First-principles data

1. strontium silver gold germanide (SrAgAuGe) (space group I4/mmm): DFT (r2SCAN) E_form -0.42 eV atom⁻¹